First-principles data

formula  space group  case  theory  remark  result
WPbF₆  No. 87  -  MACE-MPA-0 (machine-learned potential)  doubtful  c44 6.92 GPa; VRH Poisson's ratio 0.335; aggregate compressional wave velocity VP 3.840 km/s; transverse acoustic velocity vT in polycrystalline form 1.911 km/s; Debye temperature ΘD from the average sound velocity 225.0 K
BiHfMg₂O₆  No. 146  -1.2% biaxial strain in the (0001) plane  PET-MAD-S 1.6 (machine-learned potential)  -  average volume per atom 12 A^3/atom
Si5GeC4  Imm2  -1% uniaxial strain along [100]  GGA-PBEsol  -  density of states within about 0.2 eV of the Fermi energy 0.096 states/eV per atom; energy difference ΔE with respect to the unstrained lattice 0.967 meV/atom; uniaxial stress σ (positive in tension) -2.943 GPa
Li₂RbSbCl₆  No. 148  -  GGA-PBEsol  -  density ρ 2.519 g/cm³; average nearest-neighbor distance ⟨dNN⟩ 2.616 Å; lattice parameter a 6.496 Å; lattice constant c 23.47 Å; average distance from the Sb site to its 6 nearest neighbors 2.648 Å
CdSnMg₂Se₄  No. 12  -  HSE06 hybrid DFT  -  calculated direct gap Eg,dir 2.192 eV
Pt4Ni4Ga  I4/mmm  -  HSE06 hybrid DFT  -  enthalpy of formation -0.4 eV per atom
Sr8RuPtO12  R-3  -  MACE-MPA-0 (machine-learned potential)  -  average volume per atom 15 A^3/atom
SnAsS₃  No. 12  -  GW (G0W0 from PBE)  -  onset of the high-absorption region (α ≥ 10/μm) 2.424 eV; reflectance at 589 nm 32.43 %; RI at 589 nm 3.645; optical extinction coefficient at a wavelength of 193 nm 2.001
Ni₂PtFeSi₅  No. 44  -  DFT-LDA  doubtful: it includes the strain energy of another functional's geometry  enthalpy of formation -0.4 eV per atom
PtTiHfS₆  No. 156  -  r2SCAN meta-GGA  doubtful: it includes the strain energy of another functional's geometry  enthalpy of formation -1.3 eV per atom
Hg₂Cu₉Ge  No. 123  -  MACE-MPA-0 (machine-learned potential)  -  lowest optical phonon frequency at Γ (imaginary shown as negative) 55.19 1/cm
Al₃CoPt₂  No. 123  -  HSE06 hybrid DFT  doubtful: it includes the strain energy of another functional's geometry  enthalpy of formation -0.9 eV per atom
Ca₂CPNIBr  No. 6  -  GGA-PBEsol  -  enthalpy of formation -1.1 eV per atom
ZnRu₅Hf₄  No. 123  at 15 GPa  r²SCAN+SOC  -  density of states within about 0.2 eV of the Fermi energy 0.312 states/eV per atom
Mn₄ScLuC₄  No. 22  -  DFT-LDA  -  density of states within about 0.2 eV of the Fermi energy 0.751 states/eV per atom
FeCo6Pt7  C2/m  -  PET-OMat-S (machine-learned potential)  without LO-TO splitting  highest optical phonon frequency at Γ 236 1/cm